First-principles data

bare amorphous InGaZnO4, one impact of a neutral 15 eV Ar atom, incident along the normal, aimed at a point 0.1 Å from the middle of the widest gap between the top atoms, on a line that passes 1.13 Å from O 1.8 Å below the top and 1.83 Å from Zn 2.4 Å below the top, slab at 0 K by r2SCAN molecular dynamics (remark: the total energy wasn't well conserved; one trajectory, not a mean; a learned potential made the glass) => max. recoil KE of any O slab atom 4.23 eV, max. recoil KE of any In slab atom 1.13 eV, max. recoil KE of any Ga slab atom 0.52 eV, max. recoil KE of any Zn slab atom 1.11 eV